Pt2In3, slab model of the (0001) surface, around 11 angstroms thick, outermost indium swapped out for gallium by LDA => D(E) averaged from about 0.2 eV below to about 0.2 eV above EF 0.347 states/eV per atom
Ti6O2N (P4_2/mnm) by r2SCAN => density 5.028 g/cc, mean nearest-neighbour distance 2.045 Å, a 4.942 Å, unit-cell edge length c 9.011 Å, mean O–neighbor distance (6 nearest neighbors) 2.082 Å
SrWGaO5 (C2/c), (110) face, 10.3 Å thin film by r2SCAN => mean nearest-neighbour distance 1.913 Å, height difference between the highest and lowest nuclei in the film 8.661 Å, closest atom–atom distance 1.779 Å
Ti2Sn2SSe7 (P1), neutral selenium vacancy defect (site 2 of 5), supercell size: 36 atoms, reference: pure elements by r2SCAN+D3(BJ) (remark: doubtful: it includes the strain energy of another functional's geometry) => ΔEf 0.3 eV
V4AuAlC2 (P-6m2), (11-20) surface, 7.2 Å film by HSE06 => computed band gap 0.0 eV
Zr3Pd2Al (P4/mmm) by PBEsol => elastic stiffness constant C33 202.6 GPa, elastic stiffness constant C44 80.03 GPa, isotropic Poisson ratio (VRH) 0.334, vL (polycrystal) 5.016 km s⁻¹, aggregate shear-wave velocity VS 2.506 km s⁻¹, θD from the mean sound velocity 319.7 K
Zr8Bi (I4/mmm), (001) face, 4.2 Å thin film by r2SCAN (remark: doubtful) => D(E) averaged from about 0.2 eV below to about 0.2 eV above EF 0.887 states/eV per atom
Cu6InO8 (I4/mmm), S substituting for O, 1 in 16 by PBEsol => D(E) averaged from about 0.4 eV below to about 0.4 eV above EF 0.447 states/eV per atom
MgNi2Cu3 (R-3m), (0001) face, 18.8 Å thin film by r2SCAN+rVV10 => surface energy γ 1.5 J/m²
RhCo2NiAl4 (R-3m), lead atom occupying an aluminum lattice site (8-fold site), 3.57% Pb-doped by r2SCAN => D(E) averaged from about 0.4 eV below to about 0.4 eV above EF 0.266 states/eV per atom, DOS spin polarization near EF 27.03 %, total magnetization of the cell 13.65 Bohr magnetons, maximum site-projected spin moment 1.033 Bohr magnetons
Fe5WSi4, slab model of the (110) surface, ~8 Å thick, indexed on the ordered crystal's axes, outermost Fe replaced by Co by BEEF-vdW => D(E) averaged from about 0.2 eV below to about 0.2 eV above EF 0.607 states/eV per atom
Sr2Sn3O8 (C2/m), phosphorus atom occupying an oxygen lattice site (site 2 of 3), sublattice concentration 1/16 by LDA => total magnetization of the cell 0.998 Bohr magnetons, maximum site-projected spin moment 0.342 Bohr magnetons
In4BiTe2 (I4_1/amd), lead atom occupying a bismuth lattice site, sublattice concentration 1/4 by HSE06 => computed energy gap between occupied and unoccupied states 0.000 eV
ZrTi3NbN5 (R3m), neutral titanium vacancy defect (site 3 of 3), 40 atoms/cell by r2SCAN (remark: doubtful: the cells may differ in a second way, such as a distortion that only some of them made, so their differences needn't come from the stated change) => maximum host-atom displacement 0.152 Å
Ta3Cr8Ga (P3m1), neutral tantalum vacancy defect (next to 12 Cr, 3 Ga and 1 Ta), supercell size: 36 atoms, reference: pure elements by HSE06 (remark: doubtful: it includes the strain energy of another functional's geometry) => ΔEf 5.7 eV
Cd6SSe5 (Cmmm) by PET-MAD-S 1.6 (machine-learned potential) => average volume per atom 22 A^3/atom
As (Imma) by r2SCAN+D3(BJ) => D(E) averaged from about 0.4 eV below to about 0.4 eV above EF 0.087 states/eV per atom
Rb2NiS2, slab model of the (010) surface, thickness: approx. 11 Å, indexing: ordered cell by PBEsol => a 3.437 Å, lattice constant b 9.770 Å, mean nearest-neighbour distance 2.602 Å, thickness between the outermost atoms 9.697 Å
NbO2 (P2_1/c), (001) face, 5.1 Å thin film by PBEsol => computed minimum vertical band gap 0.760 eV
HfTi7Zn4N4 (C2/m), near pair by r2SCAN => D(E) averaged from about 0.4 eV below to about 0.4 eV above EF 0.474 states/eV per atom, energy of the pair relative to the two isolated defects -0.044 eV
PtCu2Zn3 (P-3m1), mercury atom occupying a zinc lattice site (next to 7 Cu, 1 Pt and 6 Zn), sublattice concentration 1/18 by PET-OMat-S (machine-learned potential) => substitution energy 0.8 eV
Ta2Ru5Al3 (P-1), neutral aluminum antisite on the ruthenium site (site 2 of 3), supercell size: 30 atoms, reference: pure elements by r2SCAN+SOC (remark: doubtful: it includes the strain energy of another functional's geometry) => ΔEf 0.9 eV
Bi2Si3O9 (P6_3/m), manganese atom occupying a silicon lattice site, sublattice concentration 1/6 by WC (remark: doubtful) => computed largest Eg near the Fermi energy 0.731 eV
TaW3N4 (P-6m2), (11-20) face, 7.2 Å thin film by PBEsol => D(E) averaged from about 0.2 eV below to about 0.2 eV above EF 0.490 states/eV per atom